DFT results

Q: What does DFT-r2SCAN give for Ga₂O₃ (gallia) (space group C2/m) (β-gallia-type structure, axes b < c < a, β = 104°, in shear on (100) along [001], other stresses relaxed)?
A: The interatomic distance of the most elongated Ga-O neighbor pair at 17.5% applied shear strain is 2.098 Å, the interatomic distance of the most elongated Ga-O neighbor pair at 21% applied shear strain is 2.165 Å, the interatomic distance of the most elongated Ga-O neighbor pair at 21.9% applied shear strain is 2.211 Å and the interatomic distance of the most elongated Ga-O neighbor pair at 22.3% applied shear strain is 2.246 Å.